Computed values

At the MACE-MPA-0 (machine-learned potential) level, CoCu6 in R-3m shows a lowest ω<sub>opt</sub>(Γ) (< 0 if imaginary) of 46.99 cm^-1.